Calculated properties

Au3PdPt2 (P-3m1, No. 164) by DFT (PBEsol) -> bulk modulus B0 216 GPa
CdCs2S2 (Ibam, No. 72) by DFT (PBEsol) -> Debye temperature derived from elastic moduli 131.8 K
lutetium(III) telluride (Lu2Te3) (P2_1/m, No. 11) by DFT (r2SCAN) (remark: without LO-TO splitting) -> maximum zone-center phonon frequency (no LO-TO splitting) 163 cm^-1
ZrGd3O (P-4m2, No. 115), -4.5% uniaxial strain along [001], other dimensions held by LDA+U -> DOS within ~0.4 eV of EF 0.873 states/eV per atom, maximum atom-resolved spin moment 6.985 Bohr magnetons
TiSHI (R3m) by PET-OMat-S+D3(BJ) (machine-learned potential) -> lowest optical phonon frequency at Γ (imaginary shown as negative) 136.5 cm^-1
NiRuV (P-6m2, No. 187) by hybrid DFT (HSE06) -> calculated band gap Eg 0.00 eV
MoTi5N6 (P-62m, No. 189) by DFT (r2SCAN) -> enthalpy of formation -1.49 eV/atom
GaSrB2S3O3 (P1, No. 1) by DFT-LDA -> volume 14.7 A^3/atom
Cd2BeTe3 (P3m1, No. 156) by SevenNet-0+D3(BJ) (machine-learned potential) -> volume 29.8 A^3/atom
Sn2GaLa2Ge (P-6m2, No. 187) by DFT (PBEsol) (remark: without LO-TO splitting) -> maximum zone-center phonon frequency (no LO-TO splitting) 198 cm^-1
CaCAs2 (R-3m) by PET-MAD-S 1.6 (machine-learned potential) -> volume 29.3 A^3/atom
ordered In0.25Al0.75As0.5Sb0.5 (R3m, No. 160), +1.5% biaxial strain in the (0001) plane by PET-OMAD-S (machine-learned potential) -> E(ε) − E(0) 4.341 meV atom⁻¹, average in-plane stress (σxx + σyy)/2 (tensile > 0) 1.683 GPa
CsNCO (R3m, No. 160) by WC -> bulk modulus B0 15 GPa
mohite (dicopper tin trisulfide), +1% uniaxial strain along [001] by HISS -> calculated band gap Eg 1.39 eV
CoSrF6 (R-3m, No. 166), +1.5% uniaxial strain along [1-100] by PET-OMat-S (machine-learned potential) -> volume 12.8 A^3/atom
ScNaSTe (Cc, No. 9) by PET-MAD-S 1.6+D3(BJ) (machine-learned potential) -> bulk modulus B0 34 GPa
ZnPtHf4 (P4/mmm, No. 123) by DFT (r2SCAN) -> intrinsic resistivity at 300 K 41.5 μΩ-cm
AlNi6Zr (P4/mmm, No. 123), +1.5% biaxial strain in the (110) plane by EAM (force field) -> E(ε) − E(0) 3.684 meV atom⁻¹, average in-plane stress (σxx + σyy)/2 (tensile > 0) 3.059 GPa
Sn2La2S3OCl2 (Pm, No. 6) by DFT (r2SCAN) -> CBM effective mass 0.48 m0
H3BOF4 (P-1, No. 2), at 1.5 GPa by r2SCAN+D3(BJ) (remark: without LO-TO splitting) -> maximum zone-center phonon frequency (no LO-TO splitting) 3291 cm^-1
AlGaCdSeS2Te (P1, No. 1) by PET-OMat-S+D3(BJ) (machine-learned potential) (remark: without LO-TO splitting) -> maximum zone-center phonon frequency (no LO-TO splitting) 431 cm^-1
InScTeS5 (P1, No. 1) by DFT (r2SCAN) -> static dielectric constant κ 16.1
ordered AuIn0.5Al0.5SSe (C2, No. 5) by PBEsol+D3 -> calculated band gap Eg 1.41 eV
OsRbCsO4 (I-4, No. 82) by DFT (r2SCAN) -> CBM effective mass 3.29 m0
Au3LiNa2C6 (R32, No. 155) by DFT (r2SCAN) -> mass density 5.123 g/cc, average nearest-neighbor distance 1.735 Å, lattice parameter a 7.193 Å
barium disilicide (BaSi2) (P4_332, No. 212), +1% biaxial strain in the (111) plane by SG4 -> E(ε) − E(0) 1.979 meV atom⁻¹, average in-plane stress (σxx + σyy)/2 (tensile > 0) 1.325 GPa
B1 gallium(III) nitride, -1% uniaxial strain along [001] by PET-OMAD-S (machine-learned potential) -> E(ε) − E(0) 0.703 meV atom⁻¹, stress along the uniaxial loading direction (positive for tension) -2.470 GPa
Ba4As2HBr (R-3m, No. 166), -1.5% biaxial strain in the (0001) plane by DFT (r2SCAN) -> static dielectric constant κ 17.4
ordered ZrPtGa0.5Al0.5 (P-6m2, No. 187) by hybrid DFT (HSE06) -> DOS within ~0.2 eV of EF 0.474 states/eV per atom
TaZr3C (Pm-3m, No. 221) by DFT (r2SCAN) -> mass density 8.205 g/cc, average nearest-neighbor distance 2.466 Å, lattice parameter a 4.554 Å, mean bond length between the Zr site and its 2 nearest neighbours 2.277 Å
ordered TiAuIn0.5Ga1.5 (Fmmm, No. 69) by hybrid DFT (HSE06) -> calculated band gap Eg 0.00 eV
Cu3AsS4 (P-43m, No. 215), +1.6% biaxial strain in the (001) plane by rMS-RPBEl -> DOS within ~0.2 eV of EF 0.334 states/eV per atom, E(ε) − E(0) 2.398 meV atom⁻¹, average in-plane stress (σxx + σyy)/2 (tensile > 0) 1.632 GPa